{"formula": "2H-MoS2", "case": "chlorine-hydrogen pair (Cl_S–H_i), 2H polytype, at the measured lattice, charge -1, Cs symmetry, local vibrational mode: the 2nd highest of 4", "xc": "RPBE", "harmonic wavenumber (72-site cell, one k-point) [cm-1]": 1192}
{"formula": "near-interface Ge dangling bond with three Ge back-bonds at HfO2/Ge(001)", "case": "0.7 Å into the Ge from interface 2, the lower (001) face of Ge against HfO2, total charge 0, reaction: Ge-H → bare Ge + H in a nearby bond", "xc": "HSE06 + transition-state theory with a kT/h prefactor", "remark": "one path at one site in one model; not checked against measurements", "log10 of the zero-point-corrected forward rate per second (at 125 °C)": -9.8, "log10 of the zero-point-corrected forward rate per second (at 400 °C)": -0.3, "log10 of the zero-point-corrected reverse rate per second (at 125 °C)": 7.1, "log10 of the zero-point-corrected reverse rate per second (at 400 °C)": 9.7}
{"formula": "the reaction chd* → cyclo[CH2CHCHCHCHCH]* + H* on Ru(0001) precovered with 2.9 tmm per nm²", "case": "1.02 nm² cell, chd: 1,3-cyclohexadiene, tmm: trimethylenemethane", "xc": "harmonic transition-state theory on RPBE//rev-vdW-DF2", "remark": "may be too fast, as any rise to the separated fragments isn't counted; the reactant is unbound in this method, so this means little", "log10 of the forward rate constant in s⁻¹ (200 °C)": -24.9, "log10 of the forward rate constant in s⁻¹ (300 °C)": -18.9, "log10 of the forward rate constant in s⁻¹ (400 °C)": -14.7}
{"formula": "non-crystalline In–Ga–Zn oxide with [In]:[Ga]:[Zn] = 5:1:6", "case": "Zn atom (bonded to 4 O; to 5 O without the defect; 3.76 Å from the defect) at an O vacancy holding one H (charge -1; as H on metal; the missing O was bonded to 4 Zn; nearest metals Zn at 1.8 Å, Zn at 1.9 Å, Zn at 2.1 Å, Zn at 2.1 Å and Ga at 3.5 Å)", "xc": "DFT-r2SCAN", "remark": "not checked against measurements; a learned potential made the glass; it may ionize in a larger cell; metals trap two of the electrons, and in HSE06 such forms are almost never as stable as charge +1; without the cell's charged background, about 0.2 eV higher per unit of positive charge; with the core hole its sign may differ", "initial-state Zn 1s binding-energy shift (relative to its element's mean in the defect-free film) [eV]": 0.20, "initial-state Zn 1s binding-energy shift (relative to the same atom without the defect) [eV]": 0.16}
{"formula": "the reaction CH3CH(CH3)OH* → CH3CH(CH3)O* + H* on Mo(110) precovered with 10.7 F per nm²", "case": "1.12 nm² cell", "xc": "RPBE//rev-vdW-DF2", "remark": "the layer has a lower arrangement that the search missed; the barrier may be too high, as the path starts above the reactants' lowest state", "activation barrier from the adsorbed reactant [eV]": 0.94, "energy of the transition state less that on the clean surface, both relative to the gas [eV]": 0.14}
{"formula": "hydroxylated α-cristobalite SiO2(101) (single silanols, 4.9 OH/nm²)", "case": "reaction O-Si(OEt)3* + N2H4 → O-Si(OEt)2(NHNH2)* + EtOH (co-reactant's ligand exchange; following O-H* + Si(OEt)4 → O-Si(OEt)3* + EtOH; the grafted Si is bonded to one O of the surface), cell area 1.63 nm²", "xc": "transition-state theory on HSE06-D3(BJ)//r2SCAN+rVV10 with a ωB97M-V cluster correction", "remark": "r2SCAN+rVV10 missed its lab check on barriers; a higher saddle may lie on the way", "log10 of the rate of crossing the barrier in s⁻¹ (from the gas at 1 Torr, per free site, 100 °C)": -7.9, "log10 of the rate of crossing the barrier in s⁻¹ (from the gas at 1 Torr, per free site, 200 °C)": -6.2, "log10 of the rate of crossing the barrier in s⁻¹ (from the gas at 1 Torr, per free site, 300 °C)": -5.0, "log10 of the rate of crossing the barrier in s⁻¹ (from the gas at 1 Torr, per free site, 400 °C)": -4.2, "log10 of the rate constant of crossing the barrier in s⁻¹ (from the adsorbed state, 100 °C)": -7.6, "log10 of the rate constant of crossing the barrier in s⁻¹ (from the adsorbed state, 200 °C)": -3.6}
{"formula": "3-layer stack of BN in Ab Ba Ab stacking", "case": "stacking sequence read from the bottom up, capital letters denote anions", "xc": "rev-vdW-DF2", "remark": "not checked against measurements; this method probably binds layers somewhat too strongly", "interlayer binding energy (per interface) [meV/Å²]": 20.69}
{"formula": "gaseous Hf(NH2)(NMe2)3", "case": "name: amidotris(dimethylamido)hafnium", "xc": "G0W0@ωB97X-D3(BJ)//ωB97X-D3(BJ)", "remark": "not checked against measurements", "binding energy of occupied level 7 (counted from the highest, with levels of like energy grouped) [eV]": 12.6, "binding energy of occupied level 8 (counted from the highest, with levels of like energy grouped) [eV]": 12.9, "binding energy of occupied level 9 (counted from the highest, with levels of like energy grouped) [eV]": 13.6, "binding energy of occupied level 10 (counted from the highest, with levels of like energy grouped) [eV]": 14.8, "binding energy of occupied level 11 (counted from the highest, with levels of like energy grouped) [eV]": 15.2, "binding energy of occupied level 12 (counted from the highest, with levels of like energy grouped) [eV]": 15.4}
{"formula": "non-crystalline In–Ga–Zn oxide with [In]:[Ga]:[Zn] = 3:2:1", "case": "O atom (neighbours Ga at 1.89 Å (which has 4 O), Zn at 2.05 Å (5 O), Ga at 2.08 Å (5 O), In at 2.14 Å (5 O)), quenched sample no. 5, free of defects, convolved with a 1 eV broadening function, energies calibrated on the observed peak of ZnO", "xc": "LAK with a full core hole on r2SCAN geometries", "remark": "such values missed their lab check; a learned potential made the glass", "onset of the O K-edge absorption (where the cross-section reaches 0.25 Mb) [eV]": 532.67, "centroid of the O K-edge absorption (over 528 to 548 eV) [eV]": 538.48, "peak energy of the O K-edge absorption (1st of 2 peaks) [eV]": 534.7, "peak energy of the O K-edge absorption (2nd of 2 peaks) [eV]": 537.7}
{"formula": "H_i in a-In-Hf-Zn-O (In:Hf:Zn = 3:1:2)", "case": "averaged over 5 sites, each with 2 In neighbours", "xc": "DFT-HSE06", "remark": "a learned potential made the glass; not checked against measurements; in r2SCAN it would probably ionise first at some sites", "lowest single-hop barrier (charge -1, H moves among the metals) [eV]": 0.97}
{"formula": "non-crystalline In–Ga–Zn oxide with [In]:[Ga]:[Zn] = 1:4:1", "case": "O atom (bonded to 3 Ga; 2.75 Å from the defect) (the higher in shift of 2 such) at interstitial H (charge -1; as H on metal; nearest metals Ga at 1.7 Å, Zn at 1.8 Å, Ga at 2.8 Å, Ga at 3.0 Å and Ga at 3.1 Å)", "xc": "DFT-r2SCAN", "remark": "not checked against measurements; a learned potential made the glass; usually not the lowest form at this charge; without the cell's charged background, about 0.2 eV higher per unit of positive charge; with the core hole its sign may differ", "initial-state O 1s binding-energy shift (relative to its element's mean in the defect-free film) [eV]": -0.20, "initial-state O 1s binding-energy shift (relative to the same atom without the defect) [eV]": -0.06}
{"formula": "V_O + S near the interface of a-SiO2 on a-InGaZnO4", "case": "d_int = 1.3 Å (in a-InGaZnO4, from interface #1)", "xc": "DFT-r2SCAN", "remark": "one site in one model; a metastable level in HSE06; the glass itself may hold the carrier; the passivant doesn't stay bonded at the defect; includes a wider rearrangement of the stack; an unsure charge correction; the same calculation in HSE06 missed its lab check", "transition level above valence band of amorphous InGaZnO4 (+5/+4) [eV]": 0.89}